DFT results

BiSeBr (space group Pnma), (101) surface, ending in Br over Br and Bi
functional: r2SCAN+rVV10
Br surface-atom displacement along the outward normal, referenced to the slab center: 0.01 Å

TiWCu (space group P4/nmm), (100) surface, ending in half a plane of TiWCu over TiWCu
functional: r²SCAN
Ti surface-atom displacement along the outward normal, referenced to the slab center: -0.12 Å
W surface-atom displacement along the outward normal, referenced to the slab center: -0.17 Å
Cu surface-atom displacement along the outward normal, referenced to the slab center: -0.11 Å

SrMgAu(001) slab (space group Pnma, orthorhombic), Sr termination above Au
functional: r²SCAN
Sr surface-atom displacement along the outward normal, referenced to the slab center: 0.10 Å

ullmannite-type IrSbSe (space group P213), (110) surface, ending in Se over Ir2SbSe
functional: r²SCAN
Se surface-atom displacement along the outward normal, referenced to the slab center: -0.02 Å

Co2(SeO3)F2(001) slab (space group Pnma, orthorhombic), Se termination above 2 O (out of O2F2), 2 F (out of O2F2), O and 4 Co
functional: r2SCAN+U
Se surface-atom displacement along the outward normal, referenced to the slab center: -0.16 Å

Tb3WO6(BO3) (space group P6_3, hexagonal), (10-10) face, O termination above O and O
functional: r²SCAN
O surface-atom displacement along the outward normal, referenced to the slab center: 0.03 Å

SrGd2O4(001) slab (space group Pnma, orthorhombic), O termination above O and Sr
functional: r²SCAN
O surface-atom displacement along the outward normal, referenced to the slab center: -0.23 Å

Rb2CoF4(100) slab (space group I4/mmm, tetragonal), Rb2CoF4 termination above Rb2CoF4
functional: r2SCAN+U
F surface-atom displacement along the outward normal, referenced to the slab center: -0.02 Å
Rb surface-atom displacement along the outward normal, referenced to the slab center: -0.07 Å
Co surface-atom displacement along the outward normal, referenced to the slab center: -0.07 Å

SrAl2SiS6(131) slab (space group C2/c, monoclinic), S termination above Sr
functional: r2SCAN+rVV10
S surface-atom displacement along the outward normal, referenced to the slab center: -0.18 Å

SO3(001) slab (space group P2_1/c, monoclinic), O termination above O and SO
functional: r2SCAN+rVV10
O surface-atom displacement along the outward normal, referenced to the slab center: 0.02 Å

VB3(0001) slab (space group R-3m, rhombohedral), B termination above B and V
functional: r²SCAN
B surface-atom displacement along the outward normal, referenced to the slab center: -0.16 Å

ordered Mg0.25Zn0.75Se(001) slab (space group I-42m, tetragonal), a half-occupied layer of Zn termination above 2 Se
functional: r²SCAN
Zn surface-atom displacement along the outward normal, referenced to the slab center: -1.20 Å